DFT results

Sr2Si2Se5 [P21/c, no. 14], selenium-site arsenic (As_Se), 4e (0.09, 0.08, 0.94)
functional: r²SCAN+rVV10 with HSE06 band edges
emission width at 300 K (electron capture at charge 0): 0.37 eV